DFT results

Within vdW-DF-cx, cubic Hf2Pt6C (Fm-3m) is found to have a DOS near EF (about ±0.2 eV) of 0.683 states/eV per atom.
tetragonal MgRh4CoGa2 (P4/mmm) (+3.6% shear strain between [001] and [110]) was studied in v2-sregTM, where its DOS near EF (about ±0.2 eV) equals 0.704 states/eV per atom, its spin polarization near EF equals -31.24 % and its largest local spin magnetic moment μ_spin equals 1.977 μB.
CrCo2Sn (Fm-3m) was studied in vdW-DF-cx, where its DOS near EF (about ±0.2 eV) equals 0.656 states/eV per atom, its mean carrier speed at the Fermi energy equals 1.777 10⁵ m/s, its spin polarization near EF equals 93.65 % and its largest local spin magnetic moment μ_spin equals 2.191 μB.
Within hybrid DFT (HSE06), monoclinic RuCuAl4 (C2/m) is found to have a DOS near EF (about ±0.2 eV) of 0.168 states/eV per atom.
Within MS2, CdNbF6 (Fm-3m) (on the lattice of PbNbF6) (remark: doubtful: the average over energy may be far from the value at the Fermi level itself, and can even change the other way) is found to have a DOS near EF (about ±0.2 eV) of 0.922 states/eV per atom.
rhombohedral Sc4SeS2 (R-3m) was studied in rVV10, where its DOS near EF (about ±0.2 eV) equals 0.602 states/eV per atom, its polycrystalline shear modulus in the Voigt-Reuss-Hill approximation equals 43.14 GPa, its VRH Young's modulus equals 110.0 GPa, its C11 equals 146.2 GPa, its C12 equals 35.24 GPa and its C13 equals 57.91 GPa.
orthorhombic PtSiCSn (Pmm2) was studied in DFT-LDA, where its DOS near EF (about ±0.2 eV) equals 0.317 states/eV per atom.
Within mBEEF, trigonal Ni2RhAl3 (P3m1) is found to have a DOS near EF (about ±0.2 eV) of 0.514 states/eV per atom.
Within PBEsol+SOC, TiW2Al6 (C222) (at 6 GPa) is found to have a DOS near EF (about ±0.2 eV) of 0.771 states/eV per atom.
Within mBEEF, monoclinic AgInSn (C2/m) (+1% uniaxial strain along [001]) is found to have a DOS near EF (about ±0.2 eV) of 0.445 states/eV per atom.
orthorhombic YZn4Ga (Cmmm) was studied in DFT (PBEsol), where its DOS near EF (about ±0.2 eV) equals 0.265 states/eV per atom, its polycrystalline shear modulus in the Voigt-Reuss-Hill approximation equals 49.83 GPa, its VRH Young's modulus equals 125.6 GPa, its Poisson's ratio (Voigt–Reuss–Hill average) equals 0.261, its polycrystalline P-wave velocity equals 4.684 km/s and its polycrystalline shear wave velocity equals 2.665 km/s.
CuPt (Pmma) was studied in DFT-LDA, where its DOS near EF (about ±0.2 eV) equals 0.878 states/eV per atom.
Nb2MoRu (P4/mmm) was studied in HSE12s, where its DOS near EF (about ±0.2 eV) equals 0.281 states/eV per atom.
trigonal Re3Se2Te4 (P3m1) was studied in rev-vdW-DF2, where its DOS near EF (about ±0.2 eV) equals 1.014 states/eV per atom.
tetragonal Sr2InBi5 (I4/mmm) (started as I4/mmm) was studied in DFT (r2SCAN), where its DOS near EF (about ±0.2 eV) equals 0.549 states/eV per atom.
Ca2La2Pd2CuAg (Cm) (at 1 GPa) was studied in DFT (r2SCAN), where its DOS near EF (about ±0.2 eV) equals 0.663 states/eV per atom.
cubic Cr7Ge (Pm-3) (+1% biaxial strain in the (111) plane) was studied in DFT (r2SCAN), where its DOS near EF (about ±0.2 eV) equals 0.765 states/eV per atom, its energy relative to the unstrained structure equals 2.543 meV/atom and its ⟨σ∥⟩ (tension positive) equals 3.497 GPa.
trigonal Hf3SSe2Te3 (P3m1) (+1.6% biaxial strain in the (0001) plane) was studied in r²SCAN+rVV10, where its DOS near EF (about ±0.2 eV) equals 0.155 states/eV per atom, its energy relative to the unstrained structure equals 4.522 meV/atom and its ⟨σ∥⟩ (tension positive) equals 1.811 GPa.
Within DFT-LDA, trigonal Hg2ZnTe3 (P-3m1) is found to have a DOS near EF (about ±0.2 eV) of 0.480 states/eV per atom.
2H-TaSe2 (P63/mmc) (-3% uniaxial strain along [11-20]) was studied in HISS+SOC, where its DOS near EF (about ±0.2 eV) equals 0.444 states/eV per atom.
Sr2CoAl (R3m) (on the lattice of Sr2PdAl) was studied in N12, where its DOS near EF (about ±0.2 eV) equals 0.952 states/eV per atom and its mean carrier speed at the Fermi energy equals 3.104 10⁵ m/s.
orthorhombic NiAgCu6 (Pmm2) (-1% biaxial strain in the (010) plane) was studied in DFT (PBEsol), where its DOS near EF (about ±0.2 eV) equals 0.413 states/eV per atom, its energy relative to the unstrained structure equals 2.536 meV/atom and its ⟨σ∥⟩ (tension positive) equals -3.460 GPa.
Within DFT (r2SCAN), Ga3AlN3Sb (Pm) is found to have a DOS near EF (about ±0.2 eV) of 0.164 states/eV per atom.
Within hybrid DFT (HSE06), tetragonal Fe3GeO4 (I-42m) (on the lattice of Cu3GeO4) is found to have a DOS near EF (about ±0.2 eV) of 0.220 states/eV per atom, a spin polarization near EF of -75.47 % and a largest local spin magnetic moment μ_spin of 3.319 μB.
hexagonal Eu (P63/mmc) was studied in PBEsol+U, where its DOS near EF (about ±0.2 eV) equals 1.422 states/eV per atom, its mean carrier speed at the Fermi energy equals 3.147 10⁵ m/s, its spin polarization near EF equals 31.40 % and its largest local spin magnetic moment μ_spin equals 6.860 μB. In the lab, Eu (bcc, Im-3m) shows an ordered moment of 5.9 μB (for Eu, helicoidal structure).
InGa2 (I4/mmm) (+3% biaxial strain in the (001) plane, other dimensions held) was studied in DFT (PBEsol), where its DOS near EF (about ±0.2 eV) equals 0.428 states/eV per atom and its mean carrier speed at the Fermi energy equals 13.04 10⁵ m/s.
rhombohedral Sc2FeCo3 (R-3m) was studied in DFT (r2SCAN), where its DOS near EF (about ±0.2 eV) equals 0.676 states/eV per atom, its spin polarization near EF equals -50.39 %, its polycrystalline shear modulus in the Voigt-Reuss-Hill approximation equals 42.14 GPa, its VRH Young's modulus equals 114.8 GPa, its C11 equals 213.2 GPa and its C12 equals 109.2 GPa.
Zr3PdNiCuAl3 (P-6) (-0.75% biaxial strain in the (11-20) plane) was studied in WC, where its DOS near EF (about ±0.2 eV) equals 0.606 states/eV per atom.
Within DFT (PBEsol), orthorhombic MnFe5PtCo (Amm2) (at 5 GPa) is found to have a DOS near EF (about ±0.2 eV) of 0.846 states/eV per atom, a spin polarization near EF of 10.35 % and a largest local spin magnetic moment μ_spin of 2.728 μB.
Within WC, cubic IrAl2 (Fm-3m) (+2% uniaxial strain along [111]) is found to have a DOS near EF (about ±0.2 eV) of 0.419 states/eV per atom and a mean carrier speed at the Fermi energy of 8.428 10⁵ m/s.
Within LAK, cubic ScPtCuSn (F-43m) is found to have a DOS near EF (about ±0.2 eV) of 0.303 states/eV per atom and a mean carrier speed at the Fermi energy of 5.214 10⁵ m/s.
trigonal CoNi2Al3 (P-3m1) was studied in vdW-DF-cx+SOC, where its DOS near EF (about ±0.2 eV) equals 0.645 states/eV per atom.